r2SCAN+rVV10 gives IrAgCsCl$_6$ (P312, trigonal) a formation energy of -1.05 eV per atom.